Computed values

amorphous HfO₂ film surface with an areal OH density of 6.7/nm², reaction O-H* + LaCp3 → O-La(C5H5)2* + CpH (LaCp3 = tris(cyclopentadienyl)lanthanum) at a full inhibitor layer of (dimethylamino)trimethylsilane (bound by SiMe3(NMe2) + H* → SiC3H9* + C2H7N; 2.5 per nm²), supercell area of 1.19 nm² | r²SCAN+rVV10 (remark: one patch of a glass that a learned potential made) | partial charge of the reacting O atom at the transition state from Bader analysis: -1.32 e | partial charge of the reacting H atom at the transition state from Bader analysis: 0.36 e | partial charge of the reacting La atom at the transition state from Bader analysis: 1.89 e | partial charge of the reacting C atom at the transition state from Bader analysis: -0.26 e